Calculated properties

PET-OMat-S (machine-learned potential) run on chalcocyanite (CuO4S), neutral interstitial copper (Cu_i), 48-atom cell, from the pure elements (remark: not the ground state) finished: energy of formation = 0.32 eV
optB88-vdW run on ScSe (P63/mmc), neutral selenium vacancy (VSe) (site 2 of 2), 32-atom cell, Sc-rich (remark: doubtful: it includes the strain energy of another functional's geometry) finished: energy of formation = 0.98 eV
PBEsol run on HfNi2Si2Ti (Pmn21), neutral hafnium vacancy (VHf), 24-atom cell, from the pure elements finished: energy of formation = 4.13 eV
PBEsol run on Fe4Ni5Rh4 (P-1), neutral rhodium vacancy (VRh), 26-atom cell, from the pure elements finished: energy of formation = 1.89 eV
r2SCAN+SOC run on InTiZr2 (P4/mmm), neutral titanium vacancy (VTi), 32-atom cell, from the pure elements (remark: doubtful: it includes the strain energy of another functional's geometry) finished: energy of formation = 1.56 eV
r2SCAN+rVV10+SOC run on Al6BaPt4 (P-6m2), neutral platinum vacancy (VPt) (8-fold site), 33-atom cell, from the pure elements (remark: doubtful: it includes the strain energy of another functional's geometry) finished: energy of formation = 2.83 eV
optB88-vdW run on AlAsInSb (R3m), neutral antisite antimony on the aluminum sublattice (SbAl), 28-atom cell, from the pure elements (remark: doubtful: it includes the strain energy of another functional's geometry) finished: energy of formation = 2.54 eV
optB88-vdW run on CHf2N2Ti (P-3m1), neutral titanium vacancy (VTi), 24-atom cell, from the pure elements (remark: doubtful: it includes the strain energy of another functional's geometry) finished: energy of formation = 3.59 eV
r2SCAN+SOC run on Ge3Hf5N (P63/mcm), neutral hafnium vacancy (VHf) (17-fold site), 36-atom cell, from the pure elements (remark: doubtful: it includes the strain energy of another functional's geometry) finished: energy of formation = 3.47 eV
r²SCAN run on I4MoOTl (P1), neutral iodine vacancy (VI) (site 2 of 2), 28-atom cell, from the pure elements (remark: not the ground state; doubtful: it includes the strain energy of another functional's geometry) finished: energy of formation = 1.46 eV
PBEsol run on AlBGaP3 (Cm), neutral gallium vacancy (VGa) (site 2 of 2), 36-atom cell, from the pure elements finished: energy of formation = 3.81 eV
LDA run on N2O6Zn (Pa-3), neutral zinc vacancy (VZn), 36-atom cell, from the pure elements (remark: doubtful: it includes the strain energy of another functional's geometry) finished: energy of formation = 5.77 eV
HSE06 run on Co7Ni5 (Pmm2), neutral cobalt vacancy (VCo) (site 2 of 5), 36-atom cell, Co-rich (remark: doubtful: it includes the strain energy of another functional's geometry) finished: energy of formation = 1.58 eV
SevenNet-l3i5 (machine-learned potential) run on CsKNaP (P-3m1), neutral potassium vacancy (VK), 32-atom cell, from the pure elements finished: energy of formation = 0.52 eV
PBEsol run on AuNaO2 (Cmcm), neutral gold vacancy (VAu), 48-atom cell, from the pure elements finished: energy of formation = 3.00 eV
MACE-MPA-0 (machine-learned potential) run on Mo5N6W (R32), neutral molybdenum vacancy (VMo) (site 1 of 3), 48-atom cell, from the pure elements finished: energy of formation = 0.39 eV